DFT results

rhombohedral Li₈ZrO₆ in R3̄, No. 148 | GGA-PBEsol | mean atomic volume 8.8 Å3/atom
NiGeC in F-43m | GGA-PBEsol | formation enthalpy 1.02 eV per atom